{"formula": "amorphous indium tin oxide (In:Sn = 5:1 in atomic ratio) with interstitial hydrogen", "case": "EF = E_CBM, μ = ½E(H2)", "xc": "r²SCAN", "remark": "a learned potential made the glass; the activation energy is too high, to judge by measurements on In-Ga-Zn oxides", "spread (σ) between samples of the lowest formation energy plus long-range migration barrier, charge +1 [eV]": 0.09}
{"formula": "amorphous indium magnesium oxide (In:Mg = 5:1 in atomic ratio) with interstitial hydrogen", "case": "EF = E_CBM, μ = ½E(H2)", "xc": "r²SCAN", "remark": "a learned potential made the glass; the activation energy is too high, to judge by measurements on In-Ga-Zn oxides", "spread (σ) between samples of the lowest formation energy plus long-range migration barrier, charge +1 [eV]": 0.11}
{"formula": "H interstitial in 4:1:1 (In:Ga:Sn) amorphous In-Ga-Sn oxide", "case": "EF = E_CBM, μ = ½E(H2)", "xc": "DD-PBE0", "remark": "a learned potential made the glass; the activation energy is too high, to judge by measurements on In-Ga-Zn oxides", "spread (σ) between samples of the lowest formation energy plus long-range migration barrier, charge +1 [eV]": 0.07}